hcp Ru(11-20) with 7.5 H atoms per nm², deposited at random and annealed, mean of 2 samples, 80 Å² surface cell by r2SCAN → d(Ru–H), mean over bonds between added atoms and substrate 1.87 angstrom